Formula & System & Method & Remark & Result \\
\hline
zinc-blende SiC (3C, F-43m) containing 7.6×10²⁰ Te atoms/cm³ in place of 1.56% of the C atoms & periodic array of neutral dopants, at the undoped r2SCAN lattice, no spin-orbit coupling & TASK on r2SCAN geometries & the same calculation in HSE06 missed its lab check & calculated change in the band gap (undoped host with as many electrons in jellium) -0.045 eV; optical effective mass (undoped host with as many electrons in jellium) 0.346 m_e; unscreened plasma energy (undoped host with as many electrons in jellium) 2.45 eV \\
Ta-substituted 2H-WS2 (P63/mmc, 4.17% of W replaced, N_Ta = 7.7×10²⁰ cm⁻³) & bulk layered crystal, periodic array of neutral dopants, at the undoped r2SCAN+rVV10 lattice, no spin-orbit coupling & HSE06 on r2SCAN+rVV10 geometries & this method missed its lab check & calculated change in the band gap (undoped host with as many holes in jellium) -0.039 eV; optical effective mass (undoped host with as many holes in jellium) 0.720 m_e; unscreened plasma energy (undoped host with as many holes in jellium) 1.21 eV \\
hexagonal GaN (P63mc) with O substituting for 2.78% of the N atoms (1.2×10²¹ cm⁻³) & periodic array of neutral dopants, at the undoped r2SCAN lattice, no spin-orbit coupling & HSE06 on r2SCAN geometries & this method missed its lab check & calculated change in the band gap (undoped host with as many electrons in jellium) -0.132 eV; rise of the absorption edge (undoped host with as many electrons in jellium) 1.437 eV; optical effective mass (undoped host with as many electrons in jellium) 0.436 m_e; unscreened plasma energy (undoped host with as many electrons in jellium) 1.96 eV \\
F-43m phase of InAs with Se-for-As substitution at 6.25% of the As positions (doping level 1.1×10²¹ cm⁻³) & periodic array of neutral dopants, at the undoped r2SCAN+rVV10 lattice, no spin-orbit coupling & TASK on r2SCAN geometries & the same calculation in HSE06 missed its lab check & calculated change in the band gap (undoped host with as many electrons in jellium) -0.037 eV \\
Ge (Fd-3m) with Bi on 1.85% of the Ge sites (8.1×10²⁰ cm⁻³) & periodic array of neutral dopants, at the undoped r2SCAN lattice, no spin-orbit coupling, conduction band edge taken at L & r²SCAN & the same calculation in HSE06 missed its lab check; the band edge that is followed isn't the host's outermost in this method & calculated change in the band gap (undoped host with as many electrons in jellium) -0.008 eV \\
Sn-doped InGaZnO4 (R3m, 4% of In sites, 4.9×10²⁰ cm⁻³) & crystal with Ga and Zn in separate layers, periodic array of neutral dopants, at the undoped r2SCAN lattice, no spin-orbit coupling & LAK on r2SCAN geometries & the same calculation in HSE06 missed its lab check & calculated change in the band gap (undoped host with as many electrons in jellium) 0.006 eV; rise of the absorption edge (undoped host with as many electrons in jellium) 0.773 eV; optical effective mass (undoped host with as many electrons in jellium) 0.359 m_e; unscreened plasma energy (undoped host with as many electrons in jellium) 1.37 eV \\
F-43m phase of InP with S-for-P substitution at 6.25% of the P positions (doping level 1.2×10²¹ cm⁻³) & periodic array of neutral dopants, at the undoped r2SCAN+rVV10 lattice, no spin-orbit coupling & r²SCAN & the same calculation in HSE06 missed its lab check & calculated change in the band gap (undoped host with as many electrons in jellium) -0.018 eV \\
β polymorph of Ga2O3 (C2/m) with 6.3×10²⁰ tin atoms per cm³ in place of 1.67% of its gallium atoms & periodic array of neutral dopants, site beside 6 O, at the undoped r2SCAN lattice, site symmetry m, no spin-orbit coupling & r²SCAN & the same calculation in HSE06 missed its lab check & calculated change in the band gap (undoped host with as many electrons in jellium) -0.008 eV; rise of the absorption edge (undoped host with as many electrons in jellium) 0.840 eV; optical effective mass (undoped host with as many electrons in jellium) 0.389 m_e; unscreened plasma energy (undoped host with as many electrons in jellium) 1.50 eV \\
GaN (P63mc) with Te on 2.08% of the N sites (9.2×10²⁰ cm⁻³) & periodic array of neutral dopants, at the undoped r2SCAN lattice, no spin-orbit coupling & HSE06 on r2SCAN geometries & this method missed its lab check & calculated change in the band gap (undoped host with as many electrons in jellium) -0.102 eV; rise of the absorption edge (undoped host with as many electrons in jellium) 1.250 eV; optical effective mass (undoped host with as many electrons in jellium) 0.399 m_e; unscreened plasma energy (undoped host with as many electrons in jellium) 1.78 eV \\
heavily thallium-doped germanium (Fd-3m, 3.12% of sites substituted, 1.4×10²¹ cm⁻³) & periodic array of neutral dopants, at the undoped r2SCAN lattice, no spin-orbit coupling, conduction band edge taken at L & HSE06 on r2SCAN geometries & this method missed its lab check; the band edge that is followed isn't the host's outermost in this method & calculated change in the band gap (undoped host with as many holes in jellium) -0.017 eV \\
diamond-structure Ge (Fd-3m) in which Te replaces 1.56% of the atoms (N_Te = 6.8×10²⁰ cm⁻³) & periodic array of neutral dopants, at the undoped r2SCAN lattice, no spin-orbit coupling, conduction band edge taken at L & HSE06 on r2SCAN geometries & this method missed its lab check; the band edge that is followed isn't the host's outermost in this method & calculated change in the band gap (undoped host with as many electrons in jellium) -0.056 eV \\
Si3Ge (space group P-4m2) in which B replaces 1.56% of the Ge atoms (1.9×10²⁰ cm⁻³) & ordered alloy, periodic array of neutral dopants, at the undoped r2SCAN lattice, no spin-orbit coupling & TASK on r2SCAN geometries & the same calculation in HSE06 missed its lab check & calculated change in the band gap (undoped host with as many holes in jellium) 0.004 eV; optical effective mass (undoped host with as many holes in jellium) 0.287 m_e; unscreened plasma energy (undoped host with as many holes in jellium) 0.952 eV \\
Al-doped SiGe (F-43m, 7.3×10²⁰ cm⁻³, 3.12% of Ge sites substituted) & ordered alloy, periodic array of neutral dopants, at the undoped r2SCAN lattice, no spin-orbit coupling & LAK on r2SCAN geometries & the same calculation in HSE06 missed its lab check & calculated change in the band gap (undoped host with as many holes in jellium) 0.015 eV; optical effective mass (undoped host with as many holes in jellium) 0.335 m_e; unscreened plasma energy (undoped host with as many holes in jellium) 1.74 eV \\
tetragonal SnO2 (P42/mnm) with 6.25% of the Sn atoms replaced by Ta (1.7×10²¹ cm⁻³) & periodic array of neutral dopants, at the undoped r2SCAN lattice, no spin-orbit coupling & HSE06 on r2SCAN geometries & this method missed its lab check & calculated change in the band gap (undoped host with as many electrons in jellium) -0.156 eV; rise of the absorption edge (undoped host with as many electrons in jellium) 1.752 eV; optical effective mass (undoped host with as many electrons in jellium) 0.418 m_e; unscreened plasma energy (undoped host with as many electrons in jellium) 2.38 eV \\
Si3Ge (P-4m2) containing 1.5×10²¹ cm⁻³ of substitutional P_Si (4.17% of the Si sublattice) & ordered alloy, periodic array of neutral dopants, site beside 4 Si, at the undoped r2SCAN lattice, site symmetry -42m, no spin-orbit coupling & LAK on r2SCAN geometries & the same calculation in HSE06 missed its lab check; another form is close in energy, and other methods may prefer it & calculated change in the band gap (undoped host with as many electrons in jellium) 0.001 eV \\
diamond-structure Si (Fd-3m) in which Sb replaces 0.781% of the atoms (N_Sb = 3.9×10²⁰ cm⁻³) & periodic array of neutral dopants, at the undoped r2SCAN lattice, no spin-orbit coupling & TASK on r2SCAN geometries & the same calculation in HSE06 missed its lab check & calculated change in the band gap (undoped host with as many electrons in jellium) -0.009 eV; optical effective mass (undoped host with as many electrons in jellium) 0.317 m_e; unscreened plasma energy (undoped host with as many electrons in jellium) 1.30 eV \\
Ta-substituted 2H-MoSe2 (P63/mmc, 4.17% of Mo replaced, N_Ta = 6.7×10²⁰ cm⁻³) & bulk layered crystal, periodic array of neutral dopants, at the undoped r2SCAN+rVV10 lattice, no spin-orbit coupling & HSE06 on r2SCAN+rVV10 geometries & this method missed its lab check & calculated change in the band gap (undoped host with as many holes in jellium) -0.033 eV \\
hexagonal ZnO (P63mc) with Al substituting for 2.78% of the Zn atoms (1.2×10²¹ cm⁻³) & periodic array of neutral dopants, at the undoped r2SCAN lattice, no spin-orbit coupling & LAK on r2SCAN geometries & the same calculation in HSE06 missed its lab check & calculated change in the band gap (undoped host with as many electrons in jellium) -0.009 eV; rise of the absorption edge (undoped host with as many electrons in jellium) 1.313 eV; optical effective mass (undoped host with as many electrons in jellium) 0.469 m_e; unscreened plasma energy (undoped host with as many electrons in jellium) 1.86 eV \\
SiGe (F-43m) with Sb on 3.7% of the Si sites (8.7×10²⁰ cm⁻³) & ordered alloy, periodic array of neutral dopants, at the undoped r2SCAN lattice, no spin-orbit coupling & r²SCAN & the same calculation in HSE06 missed its lab check & calculated change in the band gap (undoped host with as many electrons in jellium) -0.010 eV; optical effective mass (undoped host with as many electrons in jellium) 0.376 m_e; unscreened plasma energy (undoped host with as many electrons in jellium) 1.78 eV \\
Te-doped InP (F-43m, 7.3×10²⁰ cm⁻³, 3.7% of P sites substituted) & periodic array of neutral dopants, at the undoped r2SCAN+rVV10 lattice, no spin-orbit coupling & HSE06 on r2SCAN geometries & this method missed its lab check & calculated change in the band gap (undoped host with as many electrons in jellium) -0.043 eV \\
Hf-doped InGaZnO4 (R3m, 11.1% of In sites substituted, 1.4×10²¹ cm⁻³) & crystal with Ga and Zn in separate layers, periodic array of neutral dopants, at the undoped r2SCAN lattice, site symmetry m, no spin-orbit coupling & LAK on r2SCAN geometries & the same calculation in HSE06 missed its lab check; another form is close in energy, and other methods may prefer it & calculated change in the band gap (undoped host with as many electrons in jellium) 0.017 eV; rise of the absorption edge (undoped host with as many electrons in jellium) 1.343 eV; optical effective mass (undoped host with as many electrons in jellium) 0.465 m_e; unscreened plasma energy (undoped host with as many electrons in jellium) 2.01 eV \\
As-substituted 2H-MoS2 (P63/mmc, 1% of S replaced, N_As = 3.7×10²⁰ cm⁻³) & bulk layered crystal, periodic array of neutral dopants, at the undoped r2SCAN+rVV10 lattice, no spin-orbit coupling & r2SCAN on r2SCAN+rVV10 geometries & the same calculation in HSE06 missed its lab check & calculated change in the band gap (undoped host with as many holes in jellium) 0.004 eV; optical effective mass (undoped host with as many holes in jellium) 0.787 m_e; unscreened plasma energy (undoped host with as many holes in jellium) 0.804 eV \\
Sn-doped InGaZnO4 (R3m, 6.25% of In sites, 7.7×10²⁰ cm⁻³) & crystal with Ga and Zn in separate layers, periodic array of neutral dopants, at the undoped r2SCAN lattice, no spin-orbit coupling & LAK on r2SCAN geometries & the same calculation in HSE06 missed its lab check & calculated change in the band gap (undoped host with as many electrons in jellium) 0.010 eV; rise of the absorption edge (undoped host with as many electrons in jellium) 0.990 eV; optical effective mass (undoped host with as many electrons in jellium) 0.393 m_e; unscreened plasma energy (undoped host with as many electrons in jellium) 1.64 eV \\
zinc-blende SiC (3C, F-43m) containing 4.5×10²⁰ Ga atoms/cm³ in place of 0.926% of the Si atoms & periodic array of neutral dopants, at the undoped r2SCAN lattice, no spin-orbit coupling & LAK on r2SCAN geometries & the same calculation in HSE06 missed its lab check & calculated change in the band gap (undoped host with as many holes in jellium) 0.012 eV; optical effective mass (undoped host with as many holes in jellium) 0.687 m_e; unscreened plasma energy (undoped host with as many holes in jellium) 0.948 eV \\